Computed values

When B on Si's site next to Te on Si's site in diamond cubic Si in Fd-3m (net spin 0 μB at charge +1 and 1 μB at charge 0) is calculated with DD-r²SCAN (remark: depends on the cell's size; such values missed their lab check), the emission bandwidth at 0 K for electron capture by a center of charge +1 is 0.07 eV and the spectral width of the emission at T = 0 K (h⁺ capture, initial q = 0) is 0.08 eV. We ran r²SCAN-D4//ωB97X-D3(BJ) on the product complex of Zr(N(CH3)2)4 + SiH4 → Zr(N(CH3)2)3(SiH3) + HN(CH3)2 (gas-phase silylation) (singlet) (remark: not checked against measurements) and found that its enthalpy change from the free reactants at 298 K is 19.3 kJ mol⁻¹. We ran HSE on Pt on Si's site near the interface of pseudomorphic Si0.75Ge0.25 on Si(001) (1.9 Å into the Si from interface 1, at a site bonded to 4 Si) (remark: one site in one model) and found that its net spin moment of the cell at charge 0 is 0.00 μ_B, its distance from the Pt atom to its nearest bonded neighbor, Si, in the 0 charge state is 2.329 Å and its net atomic charge on the Pt atom from IAO population analysis, charge state 0 is 0.28 e. When the gas-phase dissociative ionization e⁻ + Ti(NHMe)(NMe2)3 → Ti(NMe2)3 + NHMe⁺ (rearranged) + 2 e⁻ is calculated with PBE0-D3(BJ)//ωB97X-D3(BJ) (remark: not checked against measurements), the minimum energy thermochemically required for the reaction at 0 K is 9.55 eV. When interstitial Ta in wurtzite BeO in P63mc (in the growth that favours it most, with chemical potentials relative to the elements of 0 eV for Ta) is calculated with r²SCAN with HSE06 band edges (remark: a lower state may be missing; an unsure finite-size correction; not checked against measurements), the formation energy at the VBM for charge state +5 is -6.09 eV. When the reaction W((CH3)3CN)2(N(CH3)2)2(g) + 12 O2(g) → W(s) + 12 CO2(g) + 15 H2(g) + 2 N2(g) is calculated with r²SCAN+rVV10//rev-vdW-DF2 (remark: this method missed its lab check, putting depositions too far uphill), the reaction energy from total electronic energies is -39.35 eV, the reaction Gibbs energy at 200 °C with all gaseous species at partial pressures of 1 bar is -51.20 eV, the reaction Gibbs energy at 300 °C with all gaseous species at partial pressures of 1 bar is -53.10 eV and the reaction Gibbs energy at 400 °C with all gaseous species at partial pressures of 1 bar is -55.05 eV. We ran HSE06 at r²SCAN's lattice on a N_O-N_O pair in rutile tin(IV) oxide (charge -1, Cs but nearly C2h symmetry) and found that its avg. N–Sn separation (3 Sn neighbours, N of the defect nearer to its closest Sn) is 2.016 Å and its mean bond length d_N–Sn over 3 bonds of the defect N whose shortest bond to Sn is the longer of the two is 2.106 Å. We ran r²SCAN on HSE06 geometries on K on Ga's site in wurtzite GaN in P63mc (charge -1, spin 1/2, about Cs symmetry, nucleus: Ga with 4 N at 1.93 to 1.95 Å, 4.59 Å from the atom with the most spin, mean of 2 alike) and found that its ⁶⁹Ga quadrupolar coupling constant CQ is -3.52 MHz and its local spin population from Voronoi analysis is 0.004 electrons.